Calculated properties

| Crystal | Space group | Case | Method | Remark | Result |
|---|---|---|---|---|---|
| amidinate ligand transfer to the Al/Ru-terminated RuAl(110) surface (AlH(Me-amd)* → AlH* + Me-amd*) | - | Me-amd: N,N'-dimethylacetamidinate | harmonic transition-state theory on optB88-vdW//rev-vdW-DF2 | the same calculation in rev-vdW-DF2 missed its lab check on barriers; only an estimate, as no saddle converged | log10 of the forward rate constant in s⁻¹ (200 °C) -0.2; log10 of the forward rate constant in s⁻¹ (300 °C) 1.7; log10 of the forward rate constant in s⁻¹ (400 °C) 3.0; log10 of the backward rate constant in s⁻¹ (300 °C, per site at unit coverages) 9.5 |
| a shorted capacitor of polar (Pca21) ZrO2 (001) between Mo(110) electrodes | - | 8 cation planes thick, bcc Mo strained to fit the film, abrupt single-domain model, polarization counted from cubic fluorite, with 1/2 H added for each outermost cation at its top interface, polarized away from the top interface | LDA on r²SCAN+rVV10 geometries | not checked against measurements | shift of the top interface's electron barrier from the stoichiometric interface's 0.13 eV |
| a-In-Zn-O (cation ratio In:Zn = 5:1) | - | O atom (bonded to 3 In; to 4 In without the defect; 3.11 Å from the defect) at interstitial H (charge -1; as a hydroxyl; nearest metals Zn at 2.5 Å, In at 2.7 Å, In at 2.9 Å, In at 2.9 Å and In at 3.1 Å) | HSE06 on r²SCAN geometries | such values missed their lab check; a learned potential made the glass; it may ionize in a larger cell; metals trap two of the electrons, and in HSE06 such forms are almost never as stable as charge +1; includes a lasting rearrangement of the glass | quadrupole coupling C_Q of ¹⁷O 3.48 MHz |
| the gas-phase ligand exchange RuCl4 + SiH2I2 → RuCl3I + SiH2ClI | - | - | CCSD(T)//ωB97X-D3(BJ) | not checked against measurements; a ground state's spin is unsure | reaction enthalpy at 298 K -60.3 kJ/mol |
| additional Ar atom in a-MoN | - | in one cell, at the highest saddle of the easiest endless path, with nearby atoms Mo 2.30, N 2.39, N 2.42, Mo 2.50, N 2.51 Å away, without zero-point energy | RPBE on rescaled r²SCAN geometries | not checked against measurements; a saddle's energy may be too low, if the glass itself settled; for H in metallic glasses such barriers are mostly above the measured ones; a learned potential made the glass | activation energy of permeation (per atom, from Ar gas) 7.89 eV |
| cubic yttria | - | pair made of nitrogen incorporated on the oxygen sublattice and silicon incorporated on the yttrium sublattice, charge +2, C1 symmetry, local vibrational mode: the 3rd highest of 5, mainly a stretch of O-Si | r²SCAN | - | share of the mode's kinetic energy (on an O 1.68 Å from the defect's Si, the higher in share of 2 such) 0.60; share of the mode's kinetic energy (on the defect's Si) 0.32; share of the mode's kinetic energy (on an O 1.68 Å from the defect's Si, the lower in share of 2 such) 0.02; angle of the motion from a ⟨111⟩ direction (for the defect's Si) 15 degrees |
| Zn at the Σ9 (221)[1-10] symmetric tilt grain boundary in fcc Rh | - | one solute atom per 0.87 nm² | RPBE | only its sign in r2SCAN was checked against measurements | Rice-Wang change in the work of separation per solute atom (negative if embrittling) (solute left where the cleavage finds it) -0.36 eV |
| AlH(CH3)2* on Al/Sc-terminated Al3Sc(111) precovered with 8.6 Cl*/nm² | - | 1.16 nm² cell | rev-vdW-DF2 | this method missed its lab check on clean surfaces | adsorption energy (negative if bound) -1.29 eV |
| (101)-oriented α-cristobalite SiO2 with a single-silanol surface concentration of 4.9 × 10¹⁴ cm⁻² | - | O atom (in C3H11AlNO3; bonded to H and O; accepting an H bond from O) of the adsorbed product of the step O-AlH2(NMe3)* + O3 → O-AlH(NMe3)(OOOH)* (earlier: AlH3(NMe3) binds at O-H and loses H as H2), coverage 0.61 per nm² | r²SCAN ΔSCF on r²SCAN+rVV10 geometries | not checked against measurements; the product may have lower forms; less sure, as electrons probably drifted into a level that the hole pulls down | core-level O 1s binding-energy shift (relative to O bonded to O in gaseous O3) -1.27 eV; final-state (screening) part of the O 1s shift (relative to O bonded to O in gaseous O3) -1.22 eV |
| amorphous InGaZnO_x (In/Ga/Zn molar ratio 1/3/6) | - | Zn atom (bonded to 4 O at 1.93 to 2.03 Å) (the higher in coupling of 2 such), defect-free, quenched sample 8 | LAK on r²SCAN geometries | such values missed their lab check; a learned potential made the glass | quadrupole coupling C_Q of ⁶⁷Zn 26.3 MHz |
| atomic Ru adsorbed on Ru(0001) precovered with 3.9 CO per nm² | - | 1.02 nm² cell | r²SCAN+rVV10//rev-vdW-DF2 | the same calculation in rev-vdW-DF2 missed its lab check on clean surfaces | formation energy (against Ru(s)) 1.54 eV; change in adsorption energy from the clean surface (positive if weaker) 0.17 eV |
| clean GaAs(110) | - | O atom (bonded to C and Si; one of 2 alike) of intact adsorbed Si(OEt)4, coverage 0.74 per nm² | HSE06 ΔSCF on r²SCAN+rVV10 geometries | not checked against measurements | core-level O 1s binding-energy shift (relative to O bonded to C and Si in gaseous Si(OEt)4) 0.27 eV |
| a-In-Ga-O (cation ratio In:Ga = 1:1) | - | O atom (bonded to 2 In and 1 Ga; 3.85 Å from the defect) at two interstitial H from a split H2 (charge 0; as one H on metal and a hydroxyl; the metals nearest to either H are In at 1.8 Å, Ga at 2.3 Å, In at 2.7 Å, In at 2.7 Å and In at 2.8 Å) | r²SCAN | such values missed their lab check; a learned potential made the glass; the sign means little, as η is near 1 | quadrupole coupling C_Q of ¹⁷O -5.62 MHz; field-gradient asymmetry η 0.98 |
| Zr atom occupying an Cu site in amorphous Cu50Ta50 | - | mean over sites | r²SCAN | a learned potential made the glass | Bader charge of Zr 1.09 e; Bader volume of Zr 14.5 Å³; magnetic moment of Zr 0 μB; distance from Zr to its nearest atom 2.55 Å |
| Mg substituting for Si at the (011) twin boundary in MnP-type NiSi | - | one solute atom per 0.66 nm² | PBEsol | not checked against measurements | Rice-Wang change in the work of separation per solute atom (negative if embrittling) (solute at its most stable site on either fracture surface) -0.99 eV |
| bare Cu(100) slab | - | surface Cu atom (bonded to 8 Cu, and to Cl of the adsorbate; level with the adsorbate-free surface's top heavy atom; one of 4 alike) beside the adsorbed product of the step SiH2Cl2 → SiH2Cl* + Cl*, coverage 0.99 per nm² | PBEsol ΔSCF on r²SCAN+rVV10 geometries | its lab check passed, but had no case like this; the product may have lower forms | core-level Cu 2p3/2 binding energy (from the Fermi level, calibrated to one measured line) 932.51 eV; core-level Cu 2p3/2 binding-energy shift (relative to the substrate's own line) -0.30 eV |
| aq. HO2⁻ oxidation of SiF3-SiH2F (Si-Si bond, Si cluster model) | - | 3 further explicit waters, etchant at 1 mol/L, multistep oxidation | LC-ωPBE-D3(BJ)/SMD//B3LYP-D4 | this method missed its lab check | Gibbs energy of the product complex relative to the separated reactants (25 °C) -641.6 kJ/mol |
| reaction of [Mo(OH)4(H2O)2] with C2H2O4 in water to give [Mo(C2O4)(OH)2(H2O)2] and 2 H2O | - | ligand, in any protonation state: oxalate | ωB97M-V/SMD//B3LYP-D4 with 12 explicit outer waters | not checked against measurements, and ωB97M-V/SMD's mean absolute error on binding constants is 2.5 log units | log10 of the equilibrium constant at 25 °C 11.6; standard Gibbs energy of reaction at 25 °C -66.3 kJ/mol |
| supported Nb_2 cluster on bare m-HfO2(-111) | - | lowest flat-lying form | r²SCAN+rVV10 | - | shortest Nb-Nb distance within the cluster 2.25 Å; shortest distance to a surface O atom 2.08 Å; net Bader charge on the cluster 0.60 e; net Hirshfeld spin moment on the cluster 1.9 μB; adhesion energy against the free cluster frozen in this shape (positive if bound) 4.73 eV |
| oxygen vacancy (V_O) close to the interface between amorphous SiO2 and amorphous InGaZnO4 (model 2) | - | 0.5 Å into the amorphous InGaZnO4 from interface 1 | HISS | one site in one model; one charge is only metastable; the glass itself may hold the carrier; includes a wider rearrangement of the stack; the same calculation in HSE06 missed its lab check | transition level above valence band of amorphous InGaZnO4 (0/-2) 4.10 eV |
| amorphous InGaZnO_x (In/Ga/Zn molar ratio 3/2/1) | - | O atom (bonded to 4 In; 3.04 Å from the defect) at an O vacancy (charge 0; the missing O was bonded to 2 In and 1 Ga; nearest metals In at 1.5 Å, In at 1.8 Å, Ga at 2.2 Å, In at 3.6 Å and Ga at 3.7 Å) | r²SCAN | not checked against measurements; a learned potential made the glass; the structure isn't a minimum in HSE06; with the core hole its sign may differ | initial-state O 1s binding-energy shift (relative to its element's mean in the defect-free film) 0.14 eV; initial-state O 1s binding-energy shift (relative to the same atom without the defect) 0.06 eV |
| clean Si(001)-(2×1) whose top two atomic layers are Ge | - | reaction SiH4(g) → SiH3* + H* (dissociative adsorption) at the two atoms of one dimer (bare Ge and bare Ge), 2.36 nm² cell | rev-vdW-DF2//r²SCAN+rVV10 | not checked against measurements | adsorption energy before reaction (negative if bound) -0.35 eV |
| the gas-phase ligand exchange RhH(CO)4 + In(CH3)3 → Rh(CH3)(CO)4 + InH(CH3)2 | - | - | PW6B95-D3(BJ)//ωB97X-D3(BJ) | not checked against measurements | reaction enthalpy at 298 K 48.9 kJ/mol |
| oxygen vacancy close to the interface between SiO2 and the polar faces of 4H-SiC (model 3) | - | 5.3 Å into the amorphous SiO2 from interface 1, the Si face, (0001), of 4H-SiC against SiO2, at a site bonded to 2 Si | HISS | one site in one model; a metastable level in HSE06; the same calculation in HSE06 missed its lab check | transition level above valence band of 4H-SiC (+1/0) 0.36 eV |
| clean wurtzite ZnO(10-10) | - | surface Zn atom (bonded to 3 O, and to N of the adsorbate; 0.1 Å above the adsorbate-free surface's top heavy atom; one of 2 alike) beside the adsorbed product of the step Sn(NMe2)4 → Sn(NMe2)3* + NMe2*, coverage 0.75 per nm² | r²SCAN ΔSCF on r²SCAN+rVV10 geometries | its lab check passed, but had no case like this; the product may have lower forms | core-level Zn 2p3/2 binding-energy shift (relative to the substrate's own line) -0.08 eV; initial-state part of the Zn 2p3/2 shift (relative to the substrate's own line) -0.04 eV; final-state (screening) part of the Zn 2p3/2 shift (relative to the substrate's own line) -0.04 eV |
| Cu-segregated Rh(111)/TiN(001) coincidence interface | - | substituting on the most open Rh site, one solute atom per 1.00 nm², matched at 16:11 surface cells, rotated by 4.3°, TiN strained by 2.4% and -0.8% | r²SCAN | not checked against measurements; an idealized interface, with no sites tried inside the TiN | segregation energy from a substitutional site in bulk Rh (negative if bound) -0.06 eV |
| amorphous Ga-Zn oxide (Ga:Zn = 2:1) | - | O atom (bonded to 3 Ga at 1.83 to 2.03 Å), defect-free, quenched sample 4 | r²SCAN with semicore states | such values missed their lab check; a learned potential made the glass; the sign means little, as η is near 1 | quadrupole coupling C_Q of ¹⁷O 5.11 MHz |
| InGaZnO4 | P2/m | Sn on In's site next to a vacancy of Zn, with its cations ordered, on the In site with 6 O neighbours at a mean 2.19 Å, net spin 1 μB at charge 0 and 0 μB at charge -1 | HSE06 | one charge is never the lowest (negative U); such values missed their lab check | relaxation energy (charge 0, from the geometry of charge -1) 0.82 eV; Huang Rhys factor (charge 0, from the geometry of charge -1) 30; effective phonon energy (charge 0, along the 0/-1 configuration coordinate) 21 meV; relaxation energy (charge -1, from the geometry of charge 0) 1.43 eV; Huang Rhys factor (charge -1, from the geometry of charge 0) 42; effective phonon energy (charge -1, along the 0/-1 configuration coordinate) 30 meV |
| the aqueous oxidation of the Si-B bond of SiH2(OH)-BH3⁻ (a cluster model of boron-doped silicon) by H2O2 with F⁻ | - | 3 further explicit waters, etchant at 1 mol/L, its parts already together, one-step oxidation | r²SCAN-D4/SMD//B3LYP-D4 | this method missed its lab check; continuum solvation is poor at so high a charge | Gibbs energy barrier at 25 °C (largest rise from the reactants or any minimum reached first) 96.6 kJ/mol; log10 of the Eyring rate per bond in s⁻¹ (25 °C, 1 mol/L of preassociated etchant) -4.1 |
| hydroxyl-covered (0001) face of alpha-Al2O3 bearing 15.3 bridged OH groups per square nanometre | - | surface O atom (bonded to 2 Al, and to Ti of the adsorbate; level with the adsorbate-free surface's top heavy atom; one of 3 alike) beside the adsorbed product of the step O-H* + (O)2TiCl2* → (O)3TiCl* + HCl (earlier: TiCl4 binds at O-H and loses Cl as HCl, then the grafted group loses Cl as HCl to another O-H), coverage 0.73 per nm² | HSE06 ΔSCF on r²SCAN+rVV10 geometries | its lab check passed, but had no case like this; the product may have lower forms | core-level O 1s binding energy (from the vacuum level of the adsorbate-free surface, calibrated to one measured line) 534.43 eV; core-level O 1s binding-energy shift (relative to the substrate's own line) 0.28 eV |
| clean rutile GeO2(110) | - | ordered monolayer of the sulfonic acid C10H5F17O3S (R-SO3H → RSO3* + H*, R = 1H,1H,2H,2H-perfluorodecyl, H* on a surface anion) | BEEF-vdW on rev-vdW-DF2 geometries | this kind of calculation missed its lab check; sensitive to the slab's thickness | packing density with the lowest energy per molecule (out of 2.24, 2.8 and 3.74) 2.80 molecules/nm² |
| gaseous AlCl3(AsH3) | - | name: (arsine)trichloroaluminium | binary-encounter-Bethe (BEB) theory on Hartree-Fock orbitals with an ωB97M-V threshold | this method missed its lab check | peak total electron-impact ionization cross section 16.4 Å² |